Calculated properties

According to r²SCAN+rVV10, the band of the antisymmetric C-H stretch of CH3 bonded to C (2 modes per cell) at the reacting site after the step O-SiMe3* + ZnEt2 → O-ZnEt* + SiMe3Et (earlier: SiMe3(NMe2) binds at O-H and loses NMe2 as HNMe2) on α-cristobalite SiO2(101) surface with 4.9 single silanol groups per nm² (lateral cell size 1.6 nm²) (remark: such values missed their lab check in r2SCAN+rVV10; the product may have lower forms) has an intensity-weighted ⟨ν̃_harm⟩ of 3073 cm^-1, a Morse estimate of the anharmonic vibrational wave number of 2941 cm^-1 and an ω_harm (D in place of H) of 2274 cm^-1.
According to rev-vdW-DF2, the band of the C-C stretch of CH bonded to two C and Ru (mixed with the bend of CH bonded to two C and Ru; the higher in wavenumber of 2 such; 2 modes per cell) at the reacting site after the step N-H* + RuCp2 → N-Ru(C5H5)* + CpH on (0001) surface of β-Si3N4 bearing 6.0 NH2 and 6.0 NH per square nanometer (lateral cell size 1.5 nm²) (remark: such values missed their lab check in r2SCAN+rVV10; the product may have lower forms) has an intensity-weighted ⟨ν̃_harm⟩ of 1340 cm^-1.
According to rev-vdW-DF2, the band of the bend of SiH bonded to Ge and two Si (2 modes per cell) beside the reacting site before the step B2H6(g) → BH3* + BH3(g) (at two bonded surface atoms (bare Ge and bare Ge)) on otherwise H-passivated (110) surface of Si (lateral cell size 1.3 nm²) has an intensity-weighted ⟨ν̃_harm⟩ of 595 cm^-1.
At the r²SCAN+rVV10 level, the band of the bend of OH bonded to two Hf (mixed with the Hf-O stretch of OH bonded to Hf; the 5th highest in wavenumber of 7 such; one mode per cell) at the reacting site before the step O-H* + O-Hf(OH)3* → (O)2Hf(OH)2* + H2O (earlier: HfCl4 binds at O-H and loses Cl as HCl, then H2O replaces the grafted group's Cl with OH, releasing HCl (three times)) on hydroxylated monoclinic HfO2(-111) with terminal and bridging OH densities of 2.3 and 2.3 nm⁻² respectively (lateral cell size 1.3 nm²) (remark: such values missed their lab check in r2SCAN+rVV10) shows a harmonic vibrational frequency of 697 cm^-1.